Calculations on a polar o-phase (Pca21) ZrO2 (010) film with 2 layers of metal ions and vacuum on both sides (c as the polar axis, lateral cell dimensions optimized, areas of the unrelaxed slab, no adsorbates) with r2SCAN+rVV10 (remark: not checked against measurements; the film left that phase as it relaxed, and what it became depends on the search) yield a spacing between cation layers 1 and 2 (counted from the surface, mean of both faces) of 2.414 Å.
Calculations on a free-standing (111) film of 10 cation layers cut from monoclinic (P21/c) Hf0.5Zr0.5O2 (Hf and Zr in alternate planes, bare) with r2SCAN+rVV10 (remark: not checked against measurements) yield a spacing between cation layers 1 and 2 (counted from the face with the higher vacuum level) of 2.819 Å, a spacing between cation layers 2 and 3 (counted from the face with the higher vacuum level) of 2.830 Å, a spacing between cation layers 3 and 4 (counted from the face with the higher vacuum level) of 2.827 Å, a spacing between cation layers 4 and 5 (counted from the face with the higher vacuum level) of 2.825 Å, a spacing between cation layers 5 and 6 (counted from the face with the higher vacuum level) of 2.825 Å and a spacing between cation layers 6 and 7 (counted from the face with the higher vacuum level) of 2.826 Å.
Calculations on a polar o-phase (Pca21) HfO2 (001) film with 2 layers of metal ions and vacuum on both sides (bare slab, polar direction along c, face labels follow the polarization of the bulk-truncated structure) with r2SCAN+rVV10 (remark: not checked against measurements; the film left that phase as it relaxed, and what it became depends on the search) yield a spacing between cation layers 1 and 2 (counted from the polarization's positive face) of 2.753 Å.
Calculations on a substrate-free TiO2 film (tetragonal rutile, P42/mnm) with (001) orientation and 3 layers of cations (uncovered surfaces, symmetry kept fixed) with r2SCAN+rVV10 (remark: not checked against measurements; keeps its phase only while its symmetry is held) yield a spacing between cation layers 1 and 2 (counted from the surface, mean of both faces) of 1.349 Å.
With r2SCAN+rVV10, we obtain for a free-standing β-Ga2O3 (-201) slab (C2/m phase) with 6 cation layers (hkl for a 12.2 × 3.0 × 5.8 Å cell, ε_biax = +2%, bare) (remark: not checked against measurements) a spacing between cation layers 1 and 2 (counted from the surface, mean of both faces) of 1.323 Å, a spacing between cation layers 2 and 3 (counted from the surface, mean of both faces) of 2.995 Å and a spacing between cation layers 3 and 4 (counted from the surface, mean of both faces) of 1.797 Å.
Calculations on a free-standing wurtzite (P6_3mc) AlN(10-10) slab with 5 cation layers (uncovered surfaces) with r2SCAN+rVV10 (remark: not checked against measurements) yield a spacing between cation layers 1 and 2 (counted from the surface, mean of both faces) of 2.627 Å and a spacing between cation layers 2 and 3 (counted from the surface, mean of both faces) of 2.658 Å.
With r2SCAN+rVV10, we obtain for a free-standing wurtzite (P6_3mc) ZnO(0001) slab with 4 cation layers (2×2 supercell, 2 OH⁻ adsorbed on the positive surface and as many H⁺ on the negative surface per 36 Å² cell) (remark: not checked against measurements) a spacing between cation layers 1 and 2 (counted from the polarization's positive face) of 2.623 Å, a spacing between cation layers 2 and 3 (counted from the polarization's positive face) of 2.601 Å and a spacing between cation layers 3 and 4 (counted from the polarization's positive face) of 2.614 Å.
With r2SCAN+rVV10, we obtain for a free-standing (10-11) film of 2 cation layers cut from hexagonal (P-3m1) La2O3 (bare slab, Miller indices for a 3.9 × 3.9 × 6.1 Å cell) (remark: not checked against measurements; the film left that phase as it relaxed, and what it became depends on the search) a spacing between cation layers 1 and 2 (counted from the surface, mean of both faces) of 0.594 Å.